gas-phase reaction W(CO)5(PEt3) → W(CO)4(PEt3) + CO by a collision-limit estimate on ωB97M-V//PBE0-D3(BJ) (remark: not checked against measurements) => log10 of an upper bound on the high-pressure rate constant in s⁻¹ (200 °C) -1.7, log10 of an upper bound on the high-pressure rate constant in s⁻¹ (300 °C) 1.8, log10 of an upper bound on the high-pressure rate constant in s⁻¹ (400 °C) 4.2
gas-phase reaction SnMe3(NHtBu) → SnMe3 + NHtBu by a collision-limit estimate on r2SCAN-D4//PBE0-D3(BJ) (remark: not checked against measurements) => log10 of an upper bound on the high-pressure rate constant in s⁻¹ (200 °C) -10.3, log10 of an upper bound on the high-pressure rate constant in s⁻¹ (300 °C) -5.1, log10 of an upper bound on the high-pressure rate constant in s⁻¹ (400 °C) -1.4
the gas-phase reaction HfCl3(NEt2) → HfCl2(NEt2) + Cl by a collision-limit estimate on CCSD(T)//PBE0-D3(BJ) (remark: not checked against measurements) => log10 of an upper bound on the high-pressure rate constant in s⁻¹ (200 °C) -39.3, log10 of an upper bound on the high-pressure rate constant in s⁻¹ (300 °C) -29.5, log10 of an upper bound on the high-pressure rate constant in s⁻¹ (400 °C) -22.5
gas-phase reaction SnF4(C2H4) → SnF4 + C2H4 by a collision-limit estimate on PBE0-D3(BJ) (remark: not checked against measurements; a ligand is only loosely held) => log10 of an upper bound on the high-pressure rate constant in s⁻¹ (200 °C) 12.7
gas-phase reaction Mg(iPr)2 → Mg(iPr) + iPr by a collision-limit estimate on CCSD(T)//PBE0-D3(BJ) (remark: not checked against measurements) => log10 of an upper bound on the high-pressure rate constant in s⁻¹ (200 °C) -4.1, log10 of an upper bound on the high-pressure rate constant in s⁻¹ (300 °C) -0.1, log10 of an upper bound on the high-pressure rate constant in s⁻¹ (400 °C) 2.8
gas-phase reaction ZnH(hmds) → ZnH + hmds, hmds: bis(trimethylsilyl)amido by a collision-limit estimate on PBE0-D3(BJ) (remark: not checked against measurements) => log10 of an upper bound on the high-pressure rate constant in s⁻¹ (200 °C) -22.7, log10 of an upper bound on the high-pressure rate constant in s⁻¹ (300 °C) -15.5, log10 of an upper bound on the high-pressure rate constant in s⁻¹ (400 °C) -10.4
gas-phase reaction Sb(iBu)Cl2 → SbCl2 + iBu by a collision-limit estimate on r2SCAN-D4//PBE0-D3(BJ) (remark: not checked against measurements) => log10 of an upper bound on the high-pressure rate constant in s⁻¹ (200 °C) -4.2, log10 of an upper bound on the high-pressure rate constant in s⁻¹ (300 °C) 0.1, log10 of an upper bound on the high-pressure rate constant in s⁻¹ (400 °C) 3.0
gas-phase reaction ZnMe(nPr) → ZnMe + nPr by a collision-limit estimate on ωB97M(2)//PBE0-D3(BJ) (remark: not checked against measurements) => log10 of an upper bound on the high-pressure rate constant in s⁻¹ (200 °C) -13.9, log10 of an upper bound on the high-pressure rate constant in s⁻¹ (300 °C) -8.2, log10 of an upper bound on the high-pressure rate constant in s⁻¹ (400 °C) -4.2